CaAs$_2$P (P$\bar{1}$), (1$\bar{1}$0) face | r2SCAN | work function Φ 4.81 eV
V$_5$Ge$_2$B (I4/mcm), (001) face | r2SCAN | work function Φ 3.82 eV
Pr-Mg-Ga compound PrMgGa$_3$ (Cmcm), (131) face | r2SCAN | work function Φ 3.88 eV
Ca-Cu-Ga compound CaCu$_3$Ga$_2$ (Cmmm), (221) face | r2SCAN | work function Φ 3.77 eV
Sc-Ni-In compound ScNi$_4$In (F$\bar{4}$3m), (110) face, no spin | r2SCAN+rVV10 | work function Φ 4.23 eV
Cu3GeSe4 (I-42m), (001) surface | r2SCAN+rVV10 | work function Φ 5.53 eV
Fe$_6$AlGe (iron aluminum germanide) (P4/mmm), (112) face | r2SCAN | work function Φ 4.68 eV
MoPt2 (Immm), (001) surface | r2SCAN+rVV10 | work function Φ 5.56 eV
V$_2$O$_3$(OH)$_2$ (C2/m), (001) face | r2SCAN+rVV10 | work function Φ 4.54 eV
Nb-Sn compound Nb$_5$Sn (Cmmm), (151) face | r2SCAN | work function Φ 4.22 eV
Y-Cu compound Y$_3$Cu$_5$ (Cmcm), (021) face | r2SCAN | work function Φ 3.15 eV
Rh-Pb compound RhPb$_2$ (I4/mcm), (211) face | r2SCAN | work function Φ 4.09 eV
Ti-V compound Ti$_4$V$_3$ (P2$_1$/m), (32$\bar{2}$) face | r2SCAN | work function Φ 3.47 eV
Ti$_2$GaGe$_3$ (titanium gallium germanide) (Amm2), (110) face | r2SCAN | work function Φ 4.28 eV
CrB-type ZrPd, (010) face | r2SCAN+rVV10 | work function Φ 3.84 eV
LiSn$_2$Te$_3$ (lithium tin telluride) (Immm), (103) face | r2SCAN+rVV10 | work function Φ 4.77 eV
LiLu$_4$Ge$_4$ (lithium lutetium germanide) (Pnma), (120) face | r2SCAN | work function Φ 3.51 eV
Hf$_2$TaGe$_2$ (hafnium tantalum germanide) (P4/mbm), (201) face | r2SCAN | work function Φ 4.34 eV
Sr3PtZn3 (C2/m), (10-1) surface | r2SCAN | work function Φ 2.63 eV
Mn$_3$Al$_2$B$_2$ (manganese aluminum boride) (Cmmm), (111) face | r2SCAN | work function Φ 4.67 eV
Li-Ba-Zn compound Li$_2$Ba$_6$Zn (Fmmm), (010) face | LDA | work function Φ 2.62 eV
CaRhAs$_2$ (calcium rhodium arsenide) (Pnma), (410) face | r2SCAN+rVV10 | work function Φ 4.21 eV
ZrAgZn (P63/mmc), (21-30) surface | r2SCAN | work function Φ 4.57 eV
La-Cu-Al compound LaCuAl$_6$ (P4/mmm), (111) face | r2SCAN | work function Φ 4.13 eV
Sr3Au2 (R-3), (10-10) surface | r2SCAN | work function Φ 2.68 eV
Ti-Ta-Rh compound Ti$_6$TaRh$_5$ (Immm), (123) face | r2SCAN | work function Φ 4.36 eV
Sc3Se2S2 (C2/m), (31-1) surface | r2SCAN+rVV10 | work function Φ 3.83 eV
MoN (molybdenum nitride) (P6$_3$/mmc), (10$\bar{1}$0) face | r2SCAN | work function Φ 4.82 eV; vs experimental value: MoN (phase not stated): work function = 5.33 eV (capacitor top electrode material)
HfFe2Si2 (Pbcm), (001) surface | r2SCAN | work function Φ 4.35 eV
Hf-Sn compound Hf$_5$Sn$_3$ (P6$_3$/mcm), (21$\bar{3}$0) face | r2SCAN+rVV10 | work function Φ 4.56 eV
Mn-Au compound MnAu$_8$ (I4/mmm), (100) face | r2SCAN+rVV10 | work function Φ 4.98 eV
Nb-Rh compound Nb$_3$Rh$_7$ (Cmmm), (131) face | r2SCAN | work function Φ 4.62 eV